## Y6SnSe4 [Cmcm]
HSE06 results
theoretical band gap: 0.00 eV

## W₂MoTe₂Se₂S₂ [P3m1, #156]
HSE06 results
theoretical band gap: 0.19 eV

## BaYbCo4O7 [Cc]
HSE06 results
theoretical band gap: 1.93 eV

## titanium monosulfide [P-6m2, #187]
HSE06 results
theoretical band gap: 0.00 eV

## CaCuNiF₆ [P4₂nm, #102]
r2SCAN+U results
theoretical band gap: 2.53 eV

## AgNi₂AuO₄ [P-6m2, #187]
HSE06 results
theoretical band gap: 0.00 eV

## Cs₃Cd(NO₃)I₄ [Pnma, #62]
HSE06 results
theoretical band gap: 4.23 eV

## Hf₂RuGa₃ [P6₃/mmc, #194]
r2SCAN results
theoretical band gap: 0.00 eV

## GdCuS₂ [P2₁/c, #14]
HSE06 results
theoretical band gap: 2.19 eV

## NaMgNiIO₆ [P312, #149]
r2SCAN results
theoretical band gap: 2.19 eV

## BaSrPdIn [R3m, #160]
r2SCAN+rVV10 results
theoretical band gap: 0.00 eV

## Na₃LiCr₂S₆ [C2/m, #12]
HSE06 results
theoretical band gap: 0.00 eV

## Rb2USnS4 [P2/m]
HSE06 results
theoretical band gap: 1.97 eV

## MgCoIn₂ [Cmcm, #63]
r2SCAN results
theoretical band gap: 0.00 eV

## Ni₅PdCu₆ [Immm, #71]
r2SCAN results
theoretical band gap: 0.00 eV

## AgS [C2/c]
HSE06 results
theoretical band gap: 0.00 eV